Simulation summary

Task: estimate the optB88-vdW//rev-vdW-DF2 result for CH3CH2OH(a) → CH2CH2OH(a) + H(a) on the Mo(110) surface with a preadsorbed chlorine density of 8.9 atoms/nm² (in-plane cell area 1.12 nm²) (remark: the same calculation in rev-vdW-DF2 missed its lab check on clean surfaces' barriers; the layer rearranges into a higher form than its reference, and a lower one may exist; it binds differently on the clean surface).
Answer: difference in gas-referenced transition-state energy between the covered and clean surfaces (covered − clean) 1.80 eV

Task: estimate the rev-vdW-DF2 result for the reaction SiH2I2* → SiH2I* + I* on Si-terminated PtSi(011) (axes b < a < c) precovered with 4.4 PF3 per nm² (1.58 nm² cell) (remark: this method missed its lab check on clean surfaces' barriers; the layer has a lower arrangement that the search missed; the surface itself rearranges; the layer rearranges into a higher form than its reference, and a lower one may exist; the search may have missed a lower arrangement of the layer; it binds differently on the clean surface).
Answer: difference in gas-referenced transition-state energy between the covered and clean surfaces (covered − clean) 0.61 eV

Q: What does rev-vdW-DF2 give for adsorbed AlI3 → adsorbed AlI2 + adsorbed I on Al/Sc-terminated Al3Sc(111) bearing 2.5 Me-amd ligands per nm² (2.03 nm² cell, Me-amd: N,N'-dimethylacetamidinate) (remark: this method missed its lab check on clean surfaces' barriers; the clean surface's cell may differ in width)?
A: The difference in gas-referenced transition-state energy between the covered and clean surfaces (covered − clean) is 0.46 eV.

Q: What does RPBE//rev-vdW-DF2 give for the splitting of surface-bound CH3CH(CH3)OH into surface-bound CH3CH(CH2)OH and H on the rhodium (111) surface already carrying 1.9 cyclopentadienyl ligands per square nanometer (in-plane cell area 1.57 nm²) (remark: the clean surface's cell may differ in width)?
A: The difference in gas-referenced transition-state energy between the covered and clean surfaces (covered − clean) is 0.51 eV.

Q: What does RPBE//rev-vdW-DF2 give for the reaction Ir(MeCp)(cod)* → Ir(cod)* + (MeCp)* on Ir(111) precovered with 7.4 O per nm² (1.61 nm² cell, cod: 1,5-cyclooctadiene) (remark: DFT didn't follow the whole path; it binds differently on the clean surface; the clean surface's value is doubtful)?
A: The difference in gas-referenced transition-state energy between the covered and clean surfaces (covered − clean) is 0.33 eV.

Q: What does optB88-vdW//rev-vdW-DF2 give for the reaction AlH3(N(CH3)3)* → AlH3* + N(CH3)3* on Al-terminated RuAl(100) precovered with 1.9 chd per nm² (1.61 nm² cell, chd: 1,3-cyclohexadiene) (remark: the same calculation in rev-vdW-DF2 missed its lab check on clean surfaces' barriers; only an estimate, as no saddle converged; the clean surface's cell may differ in width)?
A: The difference in gas-referenced transition-state energy between the covered and clean surfaces (covered − clean) is 0.02 eV.

Q: What does r2SCAN+rVV10//rev-vdW-DF2 give for the reaction Ru(cymene)(tmm)* + O* → Ru(cyclo[C(CH(CH3)2)CHCHC(CH2)CHCH])(tmm)* + OH* on Ru(0001) precovered with 7.5 O per nm² (1.59 nm² cell, cymene: p-cymene, tmm: trimethylenemethane) (remark: the same calculation in rev-vdW-DF2 missed its lab check on clean surfaces' barriers; the clean surface's cell may differ in width)?
A: The difference in gas-referenced transition-state energy between the covered and clean surfaces (covered − clean) is 1.18 eV.

Q: What does optB88-vdW//rev-vdW-DF2 give for SiH2Cl2* → SiH2Cl* + Cl* on NiSi2(111), Si-terminated, 1.7 PF3 nm⁻² precoverage (in-plane cell area 1.15 nm²) (remark: the same calculation in rev-vdW-DF2 missed its lab check on clean surfaces' barriers; only an estimate, as no saddle converged)?
A: The difference in gas-referenced transition-state energy between the covered and clean surfaces (covered − clean) is -0.17 eV.

Task: estimate the RPBE//rev-vdW-DF2 result for the reaction Si3H8* + F* → SiH3SiH2SiH2* + HF* on Si-terminated tetragonal MoSi2(112) precovered with 14.5 F per nm² (1.24 nm² cell) (remark: the layer has a lower arrangement that the search missed; the barrier may be far too high, as the path may not begin at the reactant's lowest pose; the surface itself rearranges; the layer rearranges into a higher form than its reference, and a lower one may exist; may include a further rebuilding of the surface).
Answer: difference in gas-referenced transition-state energy between the covered and clean surfaces (covered − clean) 2.41 eV

Task: estimate the r2SCAN+rVV10//rev-vdW-DF2 result for the reaction Ni(Me-amd)2* + H* → Ni(Me-amd)* + HMe-amd* on Ni/Si-terminated NiSi(111) precovered with 2.6 H per nm² (1.54 nm² cell, HMe-amd: N,N'-dimethylacetamidine, Me-amd: N,N'-dimethylacetamidinate) (remark: the same calculation in rev-vdW-DF2 missed its lab check on clean surfaces' barriers; the clean surface's cell may differ in width).
Answer: difference in gas-referenced transition-state energy between the covered and clean surfaces (covered − clean) 0.18 eV

Q: What does rev-vdW-DF2 give for the reaction NiCp(NO)* → Ni(NO)* + (Cp)* on Al/Ni-terminated NiAl(110) precovered with 12.8 Al per nm² (in-plane cell area 0.94 nm²) (remark: this method missed its lab check on clean surfaces' barriers; the surface itself rearranges; the clean surface was searched harder than the layer; it binds differently on the clean surface)?
A: The difference in gas-referenced transition-state energy between the covered and clean surfaces (covered − clean) is -2.80 eV.

Q: What does r2SCAN+rVV10//rev-vdW-DF2 give for the reaction SiH3CH3* → CH3* + SiH3* on Si-terminated Mo3Si(110) precovered with 7.4 Br per nm² (1.35 nm² cell) (remark: the same calculation in rev-vdW-DF2 missed its lab check on clean surfaces' barriers; it binds differently on the clean surface)?
A: The difference in gas-referenced transition-state energy between the covered and clean surfaces (covered − clean) is 1.68 eV.

Q: What does RPBE//rev-vdW-DF2 give for the dissociation of SiH3N(CH3)2* into SiH2N(CH3)2* and H* on the Si-terminated TaSi2(10-12) surface precovered with 11.8 Si atoms/nm² (in-plane cell area 1.53 nm²) (remark: the saddle has no imaginary mode on a rigid slab; it binds differently on the clean surface)?
A: The difference in gas-referenced transition-state energy between the covered and clean surfaces (covered − clean) is 1.09 eV.